hexagonal HfN₂W [#187] ((0001) in-plane biaxial strain of -2.4%) was studied in DFT (PBE), where its (0001) out-of-plane strain equals 1.907 %.
Within r2SCAN+rVV10, trigonal MoSe₃TeZr [#156] ((0001) in-plane biaxial strain of -2.4%) is found to have a (0001) out-of-plane strain of 1.343 %.
Within DFT (PBE), rhombohedral Mg₇SeTe₆ [#166] ((0001) in-plane biaxial strain of +2.4%) is found to have a (0001) out-of-plane strain of -1.457 %.
hexagonal MoSe₈W₃ [#187] ((0001) in-plane biaxial strain of -0.5%) was studied in PBE+D3(BJ), where its (0001) out-of-plane strain equals 0.202 %.